{"formula": "FeSi-type OsSi", "sg": "P213", "case": "neutral Si-on-Os antisite, 32-atom cell, Si-rich", "xc": "PET-OMat-S (machine-learned potential)", "formation energy [eV]": 0.66}